r2SCAN+rVV10 predicts that AgPbICl2 [P21/m, No. 11] has an E_form of -0.9 eV atom⁻¹. DFT-r2SCAN predicts that Sr6MgAu2 [Immm, No. 71] has an E_form of -0.4 eV atom⁻¹. r2SCAN+rVV10 predicts that Ba5O4 [I4/m, No. 87] has an E_form of -2.5 eV atom⁻¹. DFT-r2SCAN gives MgAg2Ga [Fm-3m] an E_form of -0.1 eV atom⁻¹. r2SCAN+rVV10 gives FrCdAuS2 [Cmme, No. 67] an E_form of -0.9 eV atom⁻¹. r2SCAN+U predicts that Rb3PbNi2F9 [P-3m1] has an E_form of -2.7 eV atom⁻¹. DFT-r2SCAN gives ThPdIn [P-62m, No. 189] an E_form of -0.8 eV atom⁻¹. r2SCAN+rVV10 gives CdI3 [C2, No. 5] an E_form of -0.5 eV atom⁻¹. DFT-r2SCAN gives SrNiP [P63/mmc] an E_form of -1.0 eV atom⁻¹. DFT-r2SCAN predicts that V2ZnGa [P4/mmm, No. 123] has an E_form of -0.3 eV atom⁻¹. r2SCAN+rVV10 predicts that K3Bi3UTe8 [R-3m, No. 166] has an E_form of -0.8 eV atom⁻¹. r2SCAN+rVV10 gives ZnPd(NH3)4(C2O4)2·4H2O [I222] an E_form of -0.9 eV atom⁻¹. DFT-r2SCAN predicts that Mn2Pd4Au3 [C2/m] has an E_form of -0.4 eV atom⁻¹. DFT-r2SCAN predicts that PaCo6Si4 [P-6m2, No. 187] has an E_form of -0.5 eV atom⁻¹. DFT-r2SCAN gives Ti3Pd4As4 [Pm, No. 6] an E_form of -0.7 eV atom⁻¹. DFT-r2SCAN predicts that Fe2Co5 [C2/m, No. 12] has an E_form of -0.1 eV atom⁻¹. DFT-r2SCAN predicts that HfAgIn2 [P4/mmm, No. 123] has an E_form of -0.2 eV atom⁻¹. r2SCAN+rVV10 predicts that C13H13N3O3 [P-1, No. 2] has an E_form of -0.1 eV atom⁻¹. r2SCAN+rVV10 predicts that K4NiAs2 [R-3m] has an E_form of -0.4 eV atom⁻¹. r2SCAN+U gives CuCr3(PO4)4 [Pm] an E_form of -2.2 eV atom⁻¹. r2SCAN+U predicts that Na4Ni5O10 [P-1] has an E_form of -1.3 eV atom⁻¹. DFT-r2SCAN predicts that YZnGa [P63mc, No. 186] has an E_form of -0.7 eV atom⁻¹. r2SCAN+U+rVV10 gives Ag2VCl6 [P21/c, No. 14] an E_form of -1.0 eV atom⁻¹. r2SCAN+U predicts that ZnFeVO4 [C2/m, No. 12] has an E_form of -2.0 eV atom⁻¹.